Calculations on CoSeBr in Pmmn with r²SCAN+rVV10 yield a ΔE_f of -0.40 eV atom⁻¹.

Calculations on Li2VTe2O9 in #2 with r²SCAN+U yield a ΔE_f of -1.71 eV atom⁻¹.

With HSEsol, we obtain for Cs2As3 in Fmmm a ΔE_f of -0.50 eV atom⁻¹.

With DFT-r2SCAN, we obtain for K2Cu8S7 in #156 a ΔE_f of -0.49 eV atom⁻¹.

Calculations on MnNbO4 in #109 with r²SCAN+U yield a ΔE_f of -2.58 eV atom⁻¹.

Calculations on SmRh3B2 in P6/mmm with DFT-PBE yield a ΔE_f of -0.69 eV atom⁻¹.

With DFT-r2SCAN, we obtain for RbAgF4 in #140 a ΔE_f of -1.91 eV atom⁻¹.

With DFT-r2SCAN, we obtain for NaSrTc2O6 in #121 a ΔE_f of -2.10 eV atom⁻¹.

With r²SCAN+U, we obtain for MgNi6O7 in #148 a ΔE_f of -1.50 eV atom⁻¹.

Calculations on Li2IrSn in F-43m with DFT-PBE yield a ΔE_f of -0.40 eV atom⁻¹.

With DFT-r2SCAN, we obtain for FeO2 in #162 a ΔE_f of -1.37 eV atom⁻¹.

Calculations on RbAs in #19 with HSEsol yield a ΔE_f of -0.49 eV atom⁻¹.

With DFT-r2SCAN, we obtain for Pt6Ge in #123 (nonmagnetic calculation) a ΔE_f of -0.16 eV atom⁻¹.

With DFT-r2SCAN, we obtain for LiMn2F6 in #136 a ΔE_f of -2.95 eV atom⁻¹.

Calculations on NaHgAs in #194 with DFT-PBE yield a ΔE_f of -0.25 eV atom⁻¹.

Calculations on LuO(OH) in #62 with DFT-HSE06 yield a ΔE_f of -2.55 eV atom⁻¹.

Calculations on Rb5KO3 in #38 with DFT-r2SCAN yield a ΔE_f of -1.05 eV atom⁻¹.

Calculations on NaGaSn2 in C2221 with DFT-r2SCAN yield a ΔE_f of -0.21 eV atom⁻¹.

With r²SCAN+U, we obtain for LiMgFeF6 in #149 a ΔE_f of -3.12 eV atom⁻¹.

With r²SCAN+rVV10, we obtain for RaBiO2I in Cmcm a ΔE_f of -2.00 eV atom⁻¹.

With DFT-r2SCAN, we obtain for SrPdGe3 in #107 a ΔE_f of -0.57 eV atom⁻¹.

With DFT-r2SCAN, we obtain for Mn3AgC in Pm-3m a ΔE_f of -0.04 eV atom⁻¹.

Calculations on Th2RuC2 in #139 with DFT-r2SCAN yield a ΔE_f of -0.35 eV atom⁻¹.

With DFT-PBE, we obtain for TbHg3 in #194 a ΔE_f of -0.38 eV atom⁻¹.

Calculations on LaBi3O2Se4 in #160 with HSE06+D3 yield a ΔE_f of -1.26 eV atom⁻¹.

Calculations on LuAsTe in #129 with DFT-PBE yield a ΔE_f of -1.03 eV atom⁻¹.

With DFT-PBE, we obtain for NiHfTa2O8 in #3 a ΔE_f of -2.62 eV atom⁻¹.

With DFT-PBE, we obtain for Ni2InSe3 in #166 a ΔE_f of -0.31 eV atom⁻¹.

With DFT-r2SCAN, we obtain for AuI in #138 a ΔE_f of -0.09 eV atom⁻¹. When AuI (P42/ncm) is measured, the formation enthalpy is 0.8 kJ/mol, or 0.0041 eV/atom (298 K).

With r²SCAN+rVV10, we obtain for NaSrAs in #216 a ΔE_f of -1.03 eV atom⁻¹.

With r²SCAN+rVV10, we obtain for SrMgP2Se6 in #4 a ΔE_f of -0.87 eV atom⁻¹.

With DFT-r2SCAN, we obtain for KMo(CO3)2 in #148 a ΔE_f of -1.69 eV atom⁻¹.